First-principles data

compound	symmetry	case	theory	remark	EA [eV]
ordered Sn₀.₂₅Si₀.₇₅	Pmn2₁, No. 31	(100) face, hydrogen-terminated film, 6.0 Å thick	BLYP	-	3.05
Ag2BrI	R3m	(11-20) surface, 8.9 Å film	RPBE+D3	-	3.89
B₃AlP₂As₂	Cm, No. 8	(010) face, 6.8 Å thick layer	HSE06+D3(BJ)	-	4.56
YNbO4	P2/c	(001) surface, 7.9 Å film	HSE06@PBE	-	2.75
Ga4AlSb5	R3m	(11-20) surface, 8.7 Å film	GGA-PBE	-	3.97
TiSeS	-	free-standing 2D crystal	GGA-PBE	-	5.73
Sb	-	(11-20)-oriented film, thickness ≈ 11 Å, As substituted for the outermost Sb	HSEsol	doubtful: the step to a band edge, which was taken from another method's bands, may not hold here	4.86
TlGaSeTe	R3m, No. 160	free-standing 2D crystal, 1L	HSEsol	doubtful	3.69
AlBN₂	P3m1, No. 156	(11-20) face, 12.8 Å thick layer	GGA-PBEsol	-	2.63
cubic Ag₂O	-	(111) face, 5.4 Å thick layer	WC	-	4.62
LiYS₂ (lithium yttrium sulfide)	R-3m, No. 166	(11-20) face, 3.9 Å thick layer	HSE06@PBE	-	2.16
ordered BiSbSe₀.₅Te₂.₅	-	free-standing 2D crystal	r²SCAN	doubtful	4.36